Calculations on aqueous [Hf(H2O)8]⁴⁺ (square antiprismatic, singlet) with B3LYP-D4/C-PCM with 12 explicit outer waters yield a d_avg(Hf–OH₂) of 2.223 angstrom, an average number of hydrogen bonds donated to outer-sphere water molecules of 13.3 and a ⟨n_HB⟩ accepted from outer-shell waters of 0.0.